Calculated properties

single CH4 molecule on pristine unsupported hexagonal BL SiO2 by RPBE-D3(0) on r2SCAN+rVV10 geometries (remark: r2SCAN+rVV10 missed its lab check on the few such cases measured; partly strain, at r2SCAN+rVV10's lattice constant) -> permeation TS energy (gas-phase reference) 2.07 eV, permeation barrier height E(TS) − E(physisorbed) 2.20 eV, ΔE‡ (in-pore well → highest point of the path through) 1.59 eV
one H2O molecule on free-standing monolayer 1H-WSe2 with two Se vacancies, one in each face and as close as they can be by rev-vdW-DF2 on r2SCAN+rVV10 geometries (remark: r2SCAN+rVV10 missed its lab check on the few such cases measured; one such state, which may not be the lowest) -> energy relative to the free gas (dissociated and chemisorbed) -2.17 eV
one H2 molecule on free-standing monolayer 1H-MoS2 with one S vacancy in the upper face by HSE06-D3(BJ) on r2SCAN+rVV10 geometries (remark: r2SCAN+rVV10 missed its lab check on the few such cases measured; one such state, which may not be the lowest) -> energy relative to the free gas (dissociated and chemisorbed) -0.515 eV
one Xe atom on free-standing graphene with a six-atom hole (one ring) whose 6 rim atoms are replaced by O by RPBE-D3(0) on r2SCAN+rVV10 geometries (remark: r2SCAN+rVV10 missed its lab check on the few such cases measured; partly strain, at r2SCAN+rVV10's lattice constant) -> permeation TS energy (gas-phase reference) 1.86 eV, permeation barrier height E(TS) − E(physisorbed) 2.01 eV